We ran GFN1-xTB (tight binding) on Cu7Cd (Fm-3m) (-0.75% uniaxial deformation along [001]) and found that its energy relative to the unstrained cell is -0.080 meV/atom and its uniaxial stress, positive in tension is 0.114 GPa.
We ran PBEsol on rock-salt RbF (Fm-3m) (+1% uniaxial strain along [001]) and found that its energy relative to the unstrained cell is 0.214 meV/atom and its uniaxial stress, positive in tension is 0.525 GPa.
We ran SCAN+rVV10 on Ag2SiTe3 (Imm2) (+1.5% strain along the [100] axis, no transverse cell relaxation) and found that its energy relative to the unstrained cell is 1.482 meV/atom and its uniaxial stress, positive in tension is 1.113 GPa.
When TaAu5 (P4/mmm) (-1.5% uniaxial strain along [100]) is calculated with EAM (force field), the energy relative to the unstrained cell is 1.523 meV/atom and the uniaxial stress, positive in tension is -1.955 GPa.